Calculated properties

Sn3Si2Ge in Imm2, -0.5% isotropic strain within the (001) plane | GFN1-xTB (tight binding) | energy relative to the unstrained structure: 0.357 meV/atom | mean in-plane stress (negative in compression): -0.419 GPa
BaB2GeO6 in R-3, +0.75% [0001] uniaxial strain | TM | V/N: 12 Å^3/atom
YScB4 in P6/mmm | DFT (r2SCAN) | V/N: 11 Å^3/atom
Ti2MoCu in Fm-3m | DFT (LDA) | V/N: 14 Å^3/atom
Fe2Co in I4/mmm, pressure: 12 GPa | DFT-PBEsol | density of states within about 0.2 eV of the Fermi energy: 0.642 states/eV per atom | average vF: 4.096 10⁵ m/s | degree of spin polarisation around EF: -27.38 % | largest atomic spin magnetic moment: 2.552 μB
TiCu3 in Fm-3m | DFT-PBEsol | enthalpy of formation: -0.1 eV atom⁻¹
HfCuGe in P-6m2, using the HfCuSn cell parameters | DFT-PBEsol | resistivity ρ at 300 K: 119 uOhm cm
Ta2VPt in P4/mmm | DFT (r2SCAN) | ρ: 15.70 g/cc | mean nearest-neighbour (NN) spacing: 2.731 Å | cell parameter a: 3.209 Å | cell parameter along the c axis: 6.242 Å | avg. NN distance at the Ta site (14 neighbors): 2.937 Å